| Formula | Case | Theory | Remark | Smallest bond length d(Ti–Br) [angstrom] | Longest Ti–Br bond length [angstrom] | Shortest Ti–Ru_surf bond distance [angstrom] | Longest Ti–Ru bond length to the surface [angstrom] | Vertical distance above the highest heavy atom of the adsorbate-free surface [angstrom] |
|---|---|---|---|---|---|---|---|---|
| bare Ru(0001) surface | Ti atom (bonded to 4 Br, and to 4 Ru of the surface) of intact adsorbed TiBr4, coverage 0.99 per nm² | r²SCAN+rVV10 | partly dissociated, with a bond stretched by over 18% | 2.53 | 2.87 | 2.38 | 3.06 | 2.0 |